Calculated properties

Pb8Zr5Ti3O24 in #6 by DFT (r2SCAN) -> mean Bader basin volume (Pb) 20.8 Å³, mean Bader basin volume (Zr) 10.1 Å³, mean Bader basin volume (Ti) 7.2 Å³, mean Bader basin volume (O) 13.3 Å³